Computed values

Calculations on cubic AgPd₄Sr [F4̄3m, No. 216] with r²SCAN yield a room-temperature resistivity of 21.7 μΩ-cm.

With GGA-PBEsol, we obtain for Zr2MoB6 [P6/mmm] a room-temperature resistivity of 24.9 μΩ-cm.

With r²SCAN, we obtain for ScTiN2 [R-3m] a room-temperature resistivity of 15.1 μΩ-cm.

Calculations on tetragonal Ru₂Ti₃W [P4/mmm, No. 123] with GGA-PBEsol yield a room-temperature resistivity of 9.9 μΩ-cm.

Calculations on monoclinic B₃Ti [C2/m, No. 12] with GGA-PBEsol yield a room-temperature resistivity of 10.9 μΩ-cm.

With r²SCAN, we obtain for tetragonal As₂NbSi₂Zr [P4mm, No. 99] (in the unit cell of TiNbSi₂As₂) a room-temperature resistivity of 19.8 μΩ-cm.

Calculations on orthorhombic B₄W₃Zr [Pmm2, No. 25] with GGA-PBEsol yield a room-temperature resistivity of 21.7 μΩ-cm.

Calculations on rhombohedral COZr₂ [R3̄m, No. 166] (at 4 GPa) with r²SCAN yield a room-temperature resistivity of 16.0 μΩ-cm.

With GGA-PBEsol, we obtain for Ru2Ga2Ge [P-3m1] a room-temperature resistivity of 26.0 μΩ-cm.

Calculations on AlB2-type HfB2 [P6/mmm] with GGA-PBEsol yield a room-temperature resistivity of 4.7 μΩ-cm. Experimentally, it has a resistivity of 10 μΩ cm.

With r²SCAN, we obtain for tetragonal Ir₂PdY₃ [P4/mmm, No. 123] a room-temperature resistivity of 11.3 μΩ-cm.

With GGA-PBEsol, we obtain for cubic ScYZn₂ [Fm3̄m, No. 225] a room-temperature resistivity of 47.2 μΩ-cm.

With GGA-PBEsol, we obtain for orthorhombic C₃NbVW [Amm2, No. 38] a room-temperature resistivity of 57.4 μΩ-cm.

Calculations on hexagonal C₂GeMo₄Sn [P6̄m2, No. 187] (in the unit cell of Mo₄AlGeC₂) with r²SCAN yield a room-temperature resistivity of 44.2 μΩ-cm.

With r²SCAN, we obtain for orthorhombic Al₂RuW [Ama2, No. 40] a room-temperature resistivity of 132.3 μΩ-cm.

Calculations on B2 LaMg with r²SCAN yield a room-temperature resistivity of 60.5 μΩ-cm.

With GGA-PBEsol, we obtain for trigonal PdTe₄Zr [P3̄m1, No. 164] a room-temperature resistivity of 38.7 μΩ-cm.

Calculations on hexagonal Al₃Ir₂Sc [P6/mmm, No. 191] (in the unit cell of YIr₂Al₃) with GGA-PBEsol yield a room-temperature resistivity of 30.8 μΩ-cm.

Calculations on orthorhombic AuGeLa₂ [Amm2, No. 38] with r²SCAN yield a room-temperature resistivity of 95.2 μΩ-cm.

With r²SCAN, we obtain for tetragonal NSnSr [P4/nmm, No. 129] a room-temperature resistivity of 17.3 μΩ-cm.

Calculations on orthorhombic NbNi₂ [Cmcm, No. 63] with GGA-PBEsol yield a room-temperature resistivity of 24.3 μΩ-cm.

Calculations on cubic HfMoPdTi [F4̄3m, No. 216] (in the unit cell of HfTiMoCu) with GGA-PBEsol yield a room-temperature resistivity of 10.4 μΩ-cm.

Calculations on hexagonal AlCTaZr [P6₃mc, No. 186] (in the unit cell of TiTaAlC) with r²SCAN yield a room-temperature resistivity of 13.4 μΩ-cm.

With r²SCAN, we obtain for tetragonal Mo₂NTi [P4/nmm, No. 129] a room-temperature resistivity of 36.5 μΩ-cm.